Calculated properties

| formula | space group | system | functional | remark | ²⁹Si HFC Axx (principal value of smallest magnitude) [MHz] | median-magnitude eigenvalue of A(²⁹Si) [MHz] | ²⁹Si A-tensor eigenvalue of greatest magnitude [MHz] |
|---|---|---|---|---|---|---|---|
| Si | - | substitutional Sb adjacent to substitutional C, charge 0, spin 1/2, about C3v symmetry, nucleus: Si with 1 C at 1.94 Å and 3 Si at 2.36 to 2.41 Å, 1.94 Å from the atom with the most spin, mean of 3 alike | HSE | the isotropic part lacks core polarization | 10.1 | 11.7 | 12.0 |
| beta-Si3N4 | - | vacant Si site, charge -3, spin 1/2, about Cs symmetry, nucleus: Si with 4 N at 1.66 to 1.74 Å, 1.66 Å from the atom with the most spin | HSE | the isotropic part lacks core polarization | 23.2 | 28.7 | 28.8 |
| quartz (SiO2) | #154 | Cu interstitial adjacent to a N-for-O substitution, charge -1, spin 1/2, about C1 symmetry, nucleus: Si with 4 O at 1.65 to 1.74 Å and 1 Cu at 2.31 Å, 2.31 Å from the atom with the most spin | HSE | this charge is never the stable one; the isotropic part lacks core polarization | -360 | -366 | -438 |
| 3C-SiC | - | O-for-C substitution, 3C polytype, charge +1, spin 1/2, about Td symmetry, nucleus: Si with 3 C at 1.84 Å and 1 O at 2.02 Å, with the most spin, mean of 4 alike | HSE | the cell is far too small for this state; the isotropic part lacks core polarization | -3.81 | -3.81 | -19.6 |